Simulation summary

A surface Ga atom (bonded to 3 O, and to O of the adsorbate; 0.1 Å below the adsorbate-free surface's top heavy atom) beside intact adsorbed iPrOH on β-Ga₂O₃ (010) surface without adsorbates (adsorbate coverage of 0.73 per nm²) was studied in HSE06 ΔSCF on r2SCAN+rVV10 geometries (remark: its lab check passed, but had no case like this; the surface is metastable, as it has a lower form; its calibration, in a metal, may not carry over), where its Ga 2p3/2 BE (vs. E_vac of the adsorbate-free surface, one-point calibration to experiment) equals 1123.03 eV.